Calculated properties

Calculations on substitutional W in diamond-cubic Ge (neutral charge state, spin magnetic moment 2 μ<sub>B</sub>) with DFT-PBEsol (remark: from a small supercell, whose images affect the defect strongly) yield a distance from W to Ge (the 4 nearest Ge) of 2.46 Å.